r²SCAN molecular dynamics run on ordered In0.5Ga0.5As, recoil event initiated on the arsenic sublattice, CuAu-ordered zinc blende structure, bonded to 2 Ga and 2 In, 144-atom cell at 0 K, kicked about 3° off [111], 70° from pointing at a bonded neighbour, on a line that passes 2.2 Å from the As atom 3.3 Å ahead, one trajectory after a recoil of 9.95 eV finished: time at which the potential energy reaches its maximum = 210.8 fs, distance of the primary knock-on atom (PKA) from its initial position when the potential energy is highest = 3.49 Å, As–As distance of closest approach in the simulation cell = 2.30 Å, As–Ga distance of closest approach in the simulation cell = 2.34 Å, As–In distance of closest approach in the simulation cell = 2.45 Å, Ga–Ga distance of closest approach in the simulation cell = 3.70 Å
r²SCAN molecular dynamics run on AlF3 (aluminum fluoride), recoil event initiated on the fluorine sublattice, α-AlF3 structure, bonded to 2 Al, 176-atom cell at 0 K, kicked along [-0.74 -0.26 1 0.58], 97° from pointing at a bonded neighbour, on a line that passes 0.1 Å from the F atom 2.9 Å ahead, one trajectory after a recoil of 24.8 eV finished: time at which the potential energy reaches its maximum = 81.7 fs, distance of the primary knock-on atom (PKA) from its initial position when the potential energy is highest = 2.93 Å, Al–Al distance of closest approach in the simulation cell = 2.96 Å, Al–F distance of closest approach in the simulation cell = 1.55 Å, F–F distance of closest approach in the simulation cell = 1.29 Å
r²SCAN molecular dynamics run on MoS2, recoiling Mo atom, 2H polytype, bonded to 6 S, 150-atom cell at 0 K, at r2SCAN+rVV10's lattice, kicked along [0.69 0.31 -1 -0.51], 31° from pointing at a bonded neighbour, on a line that passes 1.2 Å from the S atom 2.1 Å ahead, one trajectory after a recoil of 22.6 eV finished: time at which the potential energy reaches its maximum = 136.2 fs, distance of the primary knock-on atom (PKA) from its initial position when the potential energy is highest = 4.04 Å, Mo–Mo distance of closest approach in the simulation cell = 2.33 Å, Mo–S distance of closest approach in the simulation cell = 1.86 Å, S–S distance of closest approach in the simulation cell = 1.95 Å
r²SCAN molecular dynamics run on Sb2Te3, recoiling Sb atom, tetradymite structure, bonded to 6 Te, 140-atom cell at 0 K, at r2SCAN+rVV10's lattice, kicked along [-0.38 -0.62 1 0.15], 31° from pointing at a bonded neighbour, on a line that passes 1.5 Å from the Te atom 2.6 Å ahead, one trajectory after a recoil of 7.57 eV finished: time at which the potential energy reaches its maximum = 191.2 fs, distance of the primary knock-on atom (PKA) from its initial position when the potential energy is highest = 2.49 Å, Sb–Sb distance of closest approach in the simulation cell = 3.18 Å, Sb–Te distance of closest approach in the simulation cell = 2.28 Å, Te–Te distance of closest approach in the simulation cell = 2.42 Å